DFT results

When one impact of a neutral 50 eV Ar atom on β-Si3N4(0001) with 6.0 NH2 and 6.0 NH per nm² and a NH2-for-F exchange density of 4.0 nm⁻² (incident along the normal, aimed at a point 0.1 Å from the highest Si atom, on a line that passes 0.54 Å from H 0.8 Å above the top and 0.95 Å from N at the top, slab at 0 K) is calculated with r2SCAN molecular dynamics (remark: one trajectory, not a mean), the max. Ar depth relative to the highest host atom (positive below, negative above) is 0.43 angstrom, the closest-approach distance r_min of the projectile to any fluorine atom is 2.03 angstrom, the closest-approach distance r_min of the projectile to any hydrogen atom is 1.33 angstrom, the closest-approach distance r_min of the projectile to any nitrogen atom is 1.74 angstrom, the closest-approach distance r_min of the projectile to any silicon atom is 1.59 angstrom and the highest single-atom silicon recoil energy in the target is 5.93 eV.
When one impact of a neutral 50 eV Ar atom on (101) face of α-cristobalite SiO2 with 4.9 OCH3 per square nanometre (incident along the normal, on a line that passes 2.00 Å from H 1.9 Å above the top and 1.51 Å from H 0.6 Å above the top, slab at 0 K) is calculated with r2SCAN molecular dynamics (remark: the slab is thin for this impact; one trajectory, not a mean), the max. Ar depth relative to the highest host atom (positive below, negative above) is 5.29 angstrom.